Computed values

Formula & Space group & Case & Functional & Remark & Result \\
\hline
4H-carborundum & - & C$_\text{i}$, net spin 1 μB at charge -1 and 0 μB at charge -2 & r2SCAN meta-GGA & such values missed their lab check & emission FWHM at 0 K for hole capture in charge state -2 0.40 eV \\
monoclinic hafnium dioxide & P2$_1$/c & H$_\text{i}$–N$_\text{i}$ center, net spin 1 μB at charge +1 and 0 μB at charge 0, in a metastable form at charge 0 & HSE06 hybrid DFT & one charge is never the lowest (negative U); such values missed their lab check & spectral width of the emission at T = 0 K (e⁻ capture, initial q = +1) 0.59 eV \\
beta-trisilicon tetranitride & - & Os$_\text{Si}$, net spin 2 μB at charge +2 and 1 μB at charge +1 & HSE06 hybrid DFT & the spin is unsure; such values missed their lab check & spectral width of the emission at T = 0 K (e⁻ capture, initial q = +2) 0.52 eV \\
Si (elemental silicon) & - & Mn$_\text{i}$, net spin 4 μB at charge +1 and 3 μB at charge 0 & r2SCAN meta-GGA & such values missed their lab check & spectral width of the emission at T = 0 K (e⁻ capture, initial q = +1) 0.09 eV; emission FWHM at 0 K for hole capture in charge state 0 0.10 eV \\
wurtzite GaN & P63mc & Li on Ga's site next to a vacancy of N, net spin 0 μB at charge +1 and 1 μB at charge 0 & HISS & one charge is never the lowest (negative U); such values missed their lab check & spectral width of the emission at T = 0 K (e⁻ capture, initial q = +1) 0.43 eV; emission FWHM at 0 K for hole capture in charge state 0 0.42 eV \\